Simulation summary

Formula; Space group; Method; Theoretical least direct gap [eV]; Theoretical band gap with spin-orbit coupling [eV]
C₁₄H₁₇BrCl₂N₂S; P1̄; HSE06; 4.60; 4.57